{"compound": "BeZnS₂", "space_group": "#31", "system": "(0 1 0) facet, thickness t = 7.2 Å", "method": "DFT (LDA)", "remark": "doubtful: it includes the strain energy of another functional's geometry", "surface energy σ [J/m^2]": 0.83}
{"compound": "TiNi₃", "space_group": "#194", "method": "RPA@PBEsol", "remark": "doubtful: it includes the strain energy of another functional's geometry", "ΔE_mix vs. P63/mmc Ti and P63/mmc Ni [meV per atom]": -445.3}
{"compound": "ordered Ta₁.₅Nb₁.₅In", "space_group": "#107", "method": "DFT-r2SCAN", "ΔHf [eV/atom]": -0.05}
{"compound": "ordered SnSe₁.₅Te₀.₅", "space_group": "#6", "system": "2D sheet, 2 layers thick", "method": "optB88-vdW", "remark": "doubtful", "WF [eV]": 5.76}